First-principles data

ordered Al<sub>0.5</sub>In<sub>0.25</sub>Ga<sub>0.25</sub>Te<sub>0.5</sub>Se<sub>0.5</sub> in Pm, No. 6 by rev-vdW-DF2 -> electron effective mass 0.10 m_e
Sc<sub>3</sub>NO<sub>3</sub> in P2<sub>1</sub>/m, No. 11 by r2SCAN -> electron effective mass 0.47 m_e
NaZnAsO<sub>4</sub> in I-4, No. 82 by r2SCAN -> electron effective mass 0.43 m_e
HfS<sub>2</sub> in R-3m, No. 166, two-dimensional (2D) nanosheet, 3-layer slab by HSEsol -> electron effective mass 0.41 m_e
Sr<sub>8</sub>Te<sub>3</sub>SeH<sub>8</sub> in C2/m, No. 12 by PBEsol (remark: doubtful: it relaxed to a cell whose proportions differ from the given one's by over 8%) -> electron effective mass 0.39 m_e
MgAlInSnO<sub>6</sub> in R3, No. 146 by HSE06 -> electron effective mass 0.29 m_e
GeSb2Se4 in Cm by r²SCAN+rVV10 (remark: doubtful: the gap is so narrow that the bands may be inverted) -> electron effective mass 0.67 m_e
Ag1 Ba1 O6 Sb1 Sr1 in I-4, #82 by LDA (remark: doubtful) -> electron effective mass 1.56 m_e